Simulation summary

When self-trapped holes (a peroxide at charge +2) in amorphous In-Ga oxide (In:Ga = 1:1) (charge +2, as a peroxide ion, with O bonded to Ga at 1.88 Å, and O bonded to Ga at 1.88 Å, In at 2.16 Å) is calculated with DFT-r2SCAN (remark: a learned potential made the glass), the O–O bond length is 1.472 Å, the highest harmonic wavenumber of the defect with the host atoms frozen is 910 1/cm and the average Bader charge of those O atoms is -0.69 e.

We ran DFT-r2SCAN on a peroxo species hosting self-trapped holes (charge state +2) in amorphous In-Ga-Zn-O (cation composition 3:1:2) (charge +2, as a peroxide ion, with O bonded to Ga at 1.96 Å, Zn at 2.11 Å, and O bonded to Zn at 1.89 Å, Zn at 2.03 Å) (remark: a learned potential made the glass; the holes would rather be in the valence band) and found that its O–O bond length is 1.501 Å, its highest harmonic wavenumber of the defect with the host atoms frozen is 831 1/cm and its average Bader charge of those O atoms is -0.71 e.

When interstitial O in amorphous In-Ga-O with an In/Ga atomic ratio of 1/5 (charge 0, as a peroxide ion, with O bonded to Ga at 1.85 Å, Ga at 2.34 Å, and O bonded to Ga at 1.96 Å, In at 2.18 Å) is calculated with DFT-r2SCAN (remark: a learned potential made the glass), the O–O bond length is 1.462 Å, the highest harmonic wavenumber of the defect with the host atoms frozen is 939 1/cm and the average Bader charge of those O atoms is -0.70 e.

When an interstitial O<sub>2</sub> molecule in 5:1:6 amorphous In-Ga-Zn oxide (ratio In:Ga:Zn) (charge -1, as a superoxide ion, with O bonded to Ga at 2.10 Å, In at 2.46 Å, and O bonded to Zn at 2.10 Å, Zn at 2.30 Å) is calculated with DFT-r2SCAN (remark: a learned potential made the glass), the O–O bond length is 1.325 Å, the highest harmonic wavenumber of the defect with the host atoms frozen is 1153 1/cm and the average Bader charge of those O atoms is -0.41 e.

We ran DFT-r2SCAN on an interstitial O2 molecule in amorphous In-Ga-Zn oxide (In:Ga:Zn = 3:1:1) (charge -1, as a superoxide ion, with O bonded to In at 2.32 Å, In at 2.33 Å, and O bonded to In at 2.46 Å) (remark: a learned potential made the glass) and found that its O–O bond length is 1.315 Å, its highest harmonic wavenumber of the defect with the host atoms frozen is 1202 1/cm and its average Bader charge of those O atoms is -0.40 e.

When an interstitial O<sub>2</sub> molecule in 4:2:3 amorphous In-Ga-Zn oxide (ratio In:Ga:Zn) (charge -1, as a superoxide ion, with O bonded to Zn at 2.16 Å, In at 2.39 Å, and O bonded to In at 2.40 Å) is calculated with DFT-r2SCAN (remark: a learned potential made the glass), the O–O bond length is 1.333 Å, the highest harmonic wavenumber of the defect with the host atoms frozen is 1144 1/cm and the average Bader charge of those O atoms is -0.41 e.

We ran DFT-r2SCAN on interstitial O in amorphous Ga-Zn-O with an Ga/Zn atomic ratio of 1/1 (charge 0, as a peroxide ion, with O bonded to Ga at 1.88 Å, Zn at 1.99 Å, and O bonded to Zn at 1.98 Å, Zn at 1.98 Å) (remark: a learned potential made the glass) and found that its O–O bond length is 1.480 Å, its highest harmonic wavenumber of the defect with the host atoms frozen is 885 1/cm and its average Bader charge of those O atoms is -0.71 e.

When an interstitial O<sub>2</sub> molecule in 5:1:3 amorphous In-Ga-Zn oxide (ratio In:Ga:Zn) (charge -2, as a peroxide ion, with O bonded to In at 2.21 Å, In at 2.48 Å, and O bonded to Zn at 2.12 Å, Zn at 2.12 Å, In at 2.37 Å) is calculated with DFT-r2SCAN (remark: a learned potential made the glass), the O–O bond length is 1.482 Å, the highest harmonic wavenumber of the defect with the host atoms frozen is 852 1/cm and the average Bader charge of those O atoms is -0.71 e.

When low-density amorphous InGaZnO<sub>4</sub> (5.24 g/cm³) containing one interstitial O<sub>2</sub> molecule (charge -1, as a superoxide ion, with O bonded to Ga at 2.19 Å, and O bonded to In at 2.53 Å) is calculated with DFT-r2SCAN (remark: a learned potential made the glass), the O–O bond length is 1.327 Å, the highest harmonic wavenumber of the defect with the host atoms frozen is 1169 1/cm and the average Bader charge of those O atoms is -0.43 e.

We ran DFT-r2SCAN on an interstitial O<sub>2</sub> molecule in 1:4:1 amorphous In-Ga-Zn oxide (ratio In:Ga:Zn) (charge -2, as a peroxide ion, with O bonded to Ga at 1.90 Å, In at 2.27 Å, Zn at 2.39 Å, and O bonded to Ga at 2.00 Å, In at 2.11 Å, Zn at 2.49 Å) (remark: a learned potential made the glass) and found that its O–O bond length is 1.453 Å, its highest harmonic wavenumber of the defect with the host atoms frozen is 923 1/cm and its average Bader charge of those O atoms is -0.72 e.

We ran DFT-r2SCAN on molecular O<sub>2</sub> at an interstitial site in a-In-Zn-O (In:Zn atomic ratio 2:1) (charge -1, as a superoxide ion, with O bonded to In at 2.51 Å, and O bonded to In at 2.38 Å, In at 2.42 Å, Zn at 2.43 Å) (remark: a learned potential made the glass) and found that its O–O bond length is 1.327 Å, its highest harmonic wavenumber of the defect with the host atoms frozen is 1112 1/cm and its average Bader charge of those O atoms is -0.43 e.

When an interstitial O<sub>2</sub> molecule in 1:1:2 amorphous In-Ga-Zn oxide (ratio In:Ga:Zn) (q = 0, O<sub>2</sub> (triplet), no M–O bonds (M = metal)) is calculated with DFT-r2SCAN (remark: a learned potential made the glass), the O–O bond length is 1.212 Å, the highest harmonic wavenumber of the defect with the host atoms frozen is 1528 1/cm and the average Bader charge of those O atoms is -0.07 e.

When molecular O<sub>2</sub> at an interstitial site in a-In-Zn-O (In:Zn atomic ratio 1:5) (charge -2, as a peroxide ion, with O bonded to Zn at 2.30 Å, Zn at 2.38 Å, In at 2.63 Å, and O bonded to Zn at 1.95 Å, Zn at 2.13 Å, In at 2.25 Å) is calculated with DFT-r2SCAN (remark: a learned potential made the glass; in a larger cell the conduction band may take its electrons), the O–O bond length is 1.496 Å, the highest harmonic wavenumber of the defect with the host atoms frozen is 828 1/cm and the average Bader charge of those O atoms is -0.73 e.

When O interstitial defect in amorphous In<sub>2</sub>O<sub>3</sub> (charge 0, as a peroxide ion, with O bonded to In at 2.22 Å, In at 2.28 Å, In at 2.34 Å, and O bonded to In at 2.15 Å, In at 2.51 Å) is calculated with DFT-r2SCAN (remark: a learned potential made the glass), the O–O bond length is 1.474 Å, the highest harmonic wavenumber of the defect with the host atoms frozen is 888 1/cm and the average Bader charge of those O atoms is -0.71 e.

When molecular O<sub>2</sub> at an interstitial site in a-In-Zn-O (In:Zn atomic ratio 1:1) (charge 0, as a triplet O2 molecule, with O bonded to Zn at 2.39 Å, and O bonded to Zn at 2.46 Å) is calculated with DFT-r2SCAN (remark: a learned potential made the glass), the O–O bond length is 1.227 Å, the highest harmonic wavenumber of the defect with the host atoms frozen is 1406 1/cm and the average Bader charge of those O atoms is -0.13 e.

We ran DFT-r2SCAN on O_i in a-In-Ga-Zn-O (In:Ga:Zn = 2:3:1) (charge 0, as a peroxide ion, with O bonded to Ga at 1.97 Å, In at 2.33 Å, In at 2.58 Å, and O bonded to In at 2.29 Å, In at 2.43 Å) (remark: a learned potential made the glass) and found that its O–O bond length is 1.500 Å, its highest harmonic wavenumber of the defect with the host atoms frozen is 837 1/cm and its average Bader charge of those O atoms is -0.72 e.

We ran DFT-r2SCAN on molecular O<sub>2</sub> at an interstitial site in a-In-Ga-O (In:Ga atomic ratio 1:2) (charge -2, as a peroxide ion, with O bonded to Ga at 1.93 Å, In at 2.24 Å, and O bonded to Ga at 2.02 Å, Ga at 2.03 Å) (remark: a learned potential made the glass) and found that its O–O bond length is 1.469 Å, its highest harmonic wavenumber of the defect with the host atoms frozen is 909 1/cm and its average Bader charge of those O atoms is -0.72 e.

We ran DFT-r2SCAN on interstitial O in amorphous In-Zn-O with an In/Zn atomic ratio of 1/3 (charge 0, as a peroxide ion, with O bonded to Zn at 1.94 Å, Zn at 2.09 Å, In at 2.42 Å, and O bonded to Zn at 2.01 Å, In at 2.16 Å, Zn at 2.50 Å) (remark: a learned potential made the glass) and found that its O–O bond length is 1.489 Å, its highest harmonic wavenumber of the defect with the host atoms frozen is 851 1/cm and its average Bader charge of those O atoms is -0.71 e.

We ran DFT-r2SCAN on interstitial O in amorphous Ga-Zn-O with an Ga/Zn atomic ratio of 1/5 (charge 0, as a peroxide ion, with O bonded to Zn at 2.03 Å, Zn at 2.04 Å, Zn at 2.06 Å, and O bonded to Zn at 1.93 Å, Zn at 2.10 Å) (remark: a learned potential made the glass) and found that its O–O bond length is 1.494 Å, its highest harmonic wavenumber of the defect with the host atoms frozen is 833 1/cm and its average Bader charge of those O atoms is -0.70 e.

When an interstitially incorporated O<sub>2</sub> molecule in amorphous-phase Ga<sub>2</sub>O<sub>3</sub> (q = 0, O<sub>2</sub> (triplet), no M–O bonds (M = metal)) is calculated with DFT-r2SCAN (remark: a learned potential made the glass), the O–O bond length is 1.208 Å, the highest harmonic wavenumber of the defect with the host atoms frozen is 1550 1/cm and the average Bader charge of those O atoms is -0.05 e.

We ran DFT-r2SCAN on self-trapped holes (a peroxide at charge +2) in amorphous In-Ga-Zn oxide (In:Ga:Zn = 1:2:1) (charge +2, as a peroxide ion, with O bonded to Ga at 1.92 Å, In at 2.48 Å, and O bonded to Ga at 2.10 Å, In at 2.18 Å, Zn at 2.22 Å) (remark: a learned potential made the glass; the holes would rather be in the valence band) and found that its O–O bond length is 1.510 Å, its highest harmonic wavenumber of the defect with the host atoms frozen is 824 1/cm and its average Bader charge of those O atoms is -0.72 e.

When molecular O<sub>2</sub> at an interstitial site in a-In-Ga-O (In:Ga atomic ratio 2:1) (charge -2, as a peroxide ion, with O bonded to Ga at 2.27 Å, In at 2.30 Å, In at 2.32 Å, and O bonded to In at 2.19 Å, In at 2.24 Å) is calculated with DFT-r2SCAN (remark: a learned potential made the glass), the O–O bond length is 1.475 Å, the highest harmonic wavenumber of the defect with the host atoms frozen is 881 1/cm and the average Bader charge of those O atoms is -0.70 e.